1. Ru(EtCp)(dmpd) adsorbed on Ru(0001) precovered with 0.6 (EtCp) per nm², 1.59 nm² cell, dmpd: 2,4-dimethylpentadienyl: rev-vdW-DF2 (remark: this method missed its lab check on clean surfaces) Ead (negative = bound) -1.27 eV, ΔE_ads relative to the clean surface (positive = weaker adsorption) 0.23 eV
2. C2H2 on CH/Ir(111) at a precoverage of 7.8 CH/nm², 1.03 nm² surface supercell: rev-vdW-DF2 (remark: this method missed its lab check on clean surfaces) Ead (negative = bound) -2.29 eV, ΔE_ads relative to the clean surface (positive = weaker adsorption) 0.77 eV
3. Mo(N(CH3)2)4 adsorbed on Mo(110) precovered with 3.4 C2H5 per nm², 1.75 nm² cell: RPBE//rev-vdW-DF2 (remark: the same calculation in rev-vdW-DF2 missed its lab check on clean surfaces) Ead (negative = bound) 1.55 eV
4. SiH2(NHtBu)2 adsorbed on α-cristobalite SiO2(101) with 4.9 single silanols per nm², undissociated, 0.61 molecules/nm²: HSE06-D3//r2SCAN+rVV10 (remark: the same calculation in r2SCAN+rVV10 missed its lab check) energy of adsorption, negative when adsorption is favorable -1.20 eV
5. PH2(tBu) adsorbed on hydroxylated α-Al2O3(0001), with 15.3 bridging OH per nm², undissociated, 0.73 molecules/nm²: rev-vdW-DF2//r2SCAN+rVV10 (remark: not checked against measurements) energy of adsorption, negative when adsorption is favorable -0.48 eV
6. Br(ads) on W(110): RPBE//rev-vdW-DF2 (remark: the same calculation in rev-vdW-DF2 missed its lab check) Ead (negative = bound) -3.30 eV, formation energy with HBr(g) and H2(g) as reference states -1.71 eV
7. InMe3 adsorbed on amorphous HfO2 with 6.7 OH per nm², undissociated, 0.84 molecules/nm²: HSE06-D3//r2SCAN+rVV10 (remark: not checked against measurements; one small patch, and a learned potential made the glass) energy of adsorption, negative when adsorption is favorable -1.34 eV
8. H2S/anatase TiO2(001) adsorption system with a bare substrate, undissociated, 0.78 molecules/nm²: ωB97M-V//r2SCAN+rVV10 (remark: not checked against measurements; the real surface's reconstruction is left out; at best metastable, as a reacted form is lower in r2SCAN+rVV10; a bond of the surface opens) energy of adsorption, negative when adsorption is favorable -0.86 eV
9. CH3CH2OH on Rh(111): r2SCAN+rVV10//rev-vdW-DF2 (remark: the same calculation in rev-vdW-DF2 missed its lab check; the slab's lower magnetic state isn't used) Ead (negative = bound) -0.95 eV, ΔEf (vs. CH4(g), H2O(g), H2(g)) 0.89 eV
10. AlMe2(OiPr) adsorbed on Si0.5Ge0.5(100)-(2×1), with one H on each dimer atom, undissociated, 0.82 molecules/nm²: HSE06-D3//r2SCAN+rVV10 (remark: not checked against measurements; one random arrangement of the alloy; counts from the monomer, though the vapour can be largely dimers; at best metastable, as a reacted form is lower in r2SCAN+rVV10) energy of adsorption, negative when adsorption is favorable -0.74 eV
11. N2 adsorbed on bare monoclinic ZrO2(-111), coverage 0.75 per nm², intact: rev-vdW-DF2//r2SCAN+rVV10 energy of adsorption, negative when adsorption is favorable -0.30 eV
12. Ge(100)-(2×1) with one H on each dimer atom and adsorbed PH3, undissociated, 0.78 molecules/nm²: r2SCAN+rVV10 (remark: not checked against measurements) energy of adsorption, negative when adsorption is favorable -0.23 eV
13. Al(C2H5)2(MeCp) adsorbed on Al/Sc-terminated Al3Sc(111): RPBE//rev-vdW-DF2 (remark: the same calculation in rev-vdW-DF2 missed its lab check) Ead (negative = bound) 0.09 eV, formation energy relative to Al(s), CH4(g) and H2(g) 10.60 eV
14. AlMe3 adsorbed on fluorinated MgO(111), with 13.1 bridging F per nm², undissociated, 1.09 molecules/nm²: r2SCAN+rVV10 (remark: not checked against measurements; counts from the monomer, though the vapour can be largely dimers) energy of adsorption, negative when adsorption is favorable -0.46 eV
15. SiMe4 adsorbed on a free monolayer of MoS2, undissociated, 0.72 molecules/nm²: r2SCAN+rVV10 (remark: not checked against measurements) energy of adsorption, negative when adsorption is favorable -0.34 eV
16. CO2 on the mixed nickel/silicon-terminated NiSi (111) surface: r2SCAN+rVV10//rev-vdW-DF2 (remark: the same calculation in rev-vdW-DF2 missed its lab check) Ead (negative = bound) -1.07 eV, ΔEf (vs. H2O(g), CH4(g), H2(g)) 1.26 eV
17. HCOOH adsorbed at the a-Si3N4 surface with 4.3 nm⁻² NH2 and 4.3 nm⁻² NH, undissociated, 0.86 molecules/nm²: r2SCAN+rVV10 (remark: not checked against measurements; one small patch, and a learned potential made the glass; the surface is metastable, as it has a lower form) energy of adsorption, negative when adsorption is favorable -1.02 eV
18. AlCl3 on hydroxylated β-phase Ga2O3(010), 5.8 terminal and 5.8 bridging OH per nm², undissociated, 0.73 molecules/nm²: RPBE-D3//r2SCAN+rVV10 (remark: not checked against measurements; counts from the monomer, though the vapour can be largely dimers; at best metastable, as a reacted form is lower in r2SCAN+rVV10) energy of adsorption, negative when adsorption is favorable -1.93 eV
19. Si(100)-(2×1) with one H on each dimer atom and adsorbed SiCl4, undissociated, 0.85 molecules/nm²: RPA@PBEsol//r2SCAN+rVV10 (remark: not checked against measurements) energy of adsorption, negative when adsorption is favorable -0.25 eV
20. Mo(CO)6 adsorbed on Co(0001) bearing a monolayer H overlayer in fcc hollows, undissociated, 1.19 molecules/nm²: rev-vdW-DF2 (remark: not checked against measurements) energy of adsorption, negative when adsorption is favorable -0.36 eV
21. isobutene adsorbed on bare Cu(111), coverage 1.14 per nm², intact: vdW-DF2 (remark: the same calculation in r2SCAN+rVV10 missed its lab check) energy of adsorption, negative when adsorption is favorable -0.40 eV
22. MoF4* on Si-terminated t-MoSi2(112): rev-vdW-DF2 (remark: this method missed its lab check; some starts fell apart, so it may be short-lived) Ead (negative = bound) -2.98 eV, formation energy relative to Mo(s), HF(g) and H2(g) -2.61 eV
23. C2H2 on the mixed aluminum/iridium-terminated IrAl (110) surface: optB88-vdW//rev-vdW-DF2 (remark: the same calculation in rev-vdW-DF2 missed its lab check) Ead (negative = bound) -2.60 eV, formation energy with CH4(g) and H2(g) as reference states 1.83 eV
24. AlCl3 on 4H-SiC(000-1) terminated by one H atom per surface C atom, undissociated, 1.02 molecules/nm²: RPBE-D3//r2SCAN+rVV10 (remark: not checked against measurements; counts from the monomer, though the vapour can be largely dimers) energy of adsorption, negative when adsorption is favorable -0.53 eV